{"compound": "an In vacancy near the interface of Al2O3 on cation-terminated In0.5Ga0.5As(001)", "system": "6.4 Å into the In0.5Ga0.5As from interface 2, the lower cation-terminated (001) face of In0.5Ga0.5As against Al2O3, at a site bonded to 4 As", "method": "HSE06 hybrid DFT", "remark": "one site in one model; this method missed its lab check", "isotropic As-75 hyperfine coupling constant of the atom with the largest spin density, charge state -2 [MHz]": 452.8}
{"compound": "an As vacancy near the interface of Al2O3 on As-terminated GaAs(001)", "system": "0.7 Å into the GaAs from interface 1, the upper As-terminated (001) face of GaAs against Al2O3, at a site bonded to 2 Al + 2 Ga", "method": "HSE06 hybrid DFT", "remark": "one site in one model; the carrier is trapped on other atoms nearby; this method missed its lab check", "isotropic As-75 hyperfine coupling constant of the atom with the largest spin density, charge state -2 [MHz]": -24.0}
{"compound": "As substituting for the Si of a Si dangling bond back-bonded to two N and one O, near the Si4O5N2/Si(001) interface", "system": "within non-crystalline Si4O5N2, 4.1 Å from interface no. 1", "method": "HSE06 hybrid DFT", "remark": "one site in one model; this method missed its lab check", "isotropic As-75 hyperfine coupling constant of the atom with the largest spin density, charge state -1 [MHz]": -18.0}